When aluminum-site tungsten (site 1 of 4) in kyanite (Al2SiO5) in P-1 (1 out of 8) is calculated with GGA-PBEsol, the net spin moment of the cell is 3 μB and the largest spin moment on one atom is 1.546 μB.
When a neutral lithium interstitial defect in Ba3InSe4Cl in I4/mcm (36-atom host supercell) is calculated with r²SCAN, the net spin moment of the cell is 1 μB and the largest spin moment on one atom is 0.171 μB.
We ran EV93 on Al substituting for Ta in Ta2O5 in Pmmn (25% Al) and found that its net spin moment of the cell is 1.999 μB and its largest spin moment on one atom is 0.858 μB.
When a neutral missing aluminum atom (site 2 of 3) in In2Al3PSb4 in Imm2 (50-atom host supercell) is calculated with HSEsol (remark: doubtful), the net spin moment of the cell is 1 μB.
When sulfur-site phosphorus in SrCuSF in P4/nmm (1 out of 8) is calculated with WC (remark: doubtful), the net spin moment of the cell is 0.234 μB and the largest spin moment on one atom is 0.054 μB.
We ran GGA-PBEsol on a neutral missing yttrium atom (site 1 of 2) in NaY2AgSe4 in P2/m (32-atom host supercell) (remark: doubtful: the moment doesn't fit the electron count, so bands are partly filled on this k-mesh) and found that its net spin moment of the cell is 0.601 μB and its largest spin moment on one atom is 0.076 μB.
We ran TM on yttrium-site tungsten (site 2 of 2) in C-type Y2O3 (1 out of 16) and found that its net spin moment of the cell is 3 μB.
When a neutral missing rubidium atom in CsRbTe in P4/nmm (24-atom host supercell) is calculated with r²SCAN, the net spin moment of the cell is 1 μB and the largest spin moment on one atom is 0.170 μB.
When a neutral carbon interstitial defect in CoNi7 in P-6m2 (24-atom host supercell) is calculated with r²SCAN (remark: doubtful), the net spin moment of the cell is 17.92 μB.
We ran GGA-PBEsol on titanium-site vanadium (site 3 of 3) in Ti3SiO8 in Pm (1 out of 6) and found that its net spin moment of the cell is 1 μB and its largest spin moment on one atom is 0.698 μB.
We ran TM on ruthenium-site molybdenum in RuCuAl in F-43m (6.25% Mo substitution) (remark: doubtful) and found that its net spin moment of the cell is 1.999 μB.
When a neutral missing cobalt atom (next to 4 Fe, 5 Ni and 3 Pt) in Fe3Co2Pt3Ni4 in Pm (24-atom host supercell) is calculated with HSE (remark: doubtful: the cells may be in different spin or electronic states, so their differences needn't come from the stated change), the net spin moment of the cell is 34.81 μB.
We ran DFT-LDA on a neutral Ag vacancy (4-fold site) in Ag5InF8 in I-4 (28-atom cell) and found that its net spin moment of the cell is 1 μB and its largest spin moment on one atom is 0.435 μB.
When Nb substituting for Zn in zinc-blende ZnS in F-43m (1 in 16) is calculated with TASK, the net spin moment of the cell is 1 μB and the largest spin moment on one atom is 0.700 μB.
We ran DFT-LDA on a neutral missing chlorine atom (1-fold site) in Cs2TlCl5 in I4mm (32-atom host supercell) and found that its net spin moment of the cell is 1 μB and its largest spin moment on one atom is 0.375 μB.
We ran HSE on tellurium-site bromine (site 1 of 3) in VPd3Te8 in C2/m (1 out of 24) (remark: not the ground state; doubtful: the cells may be in different spin or electronic states, so their differences needn't come from the stated change) and found that its net spin moment of the cell is 5.935 μB and its largest spin moment on one atom is 2.441 μB.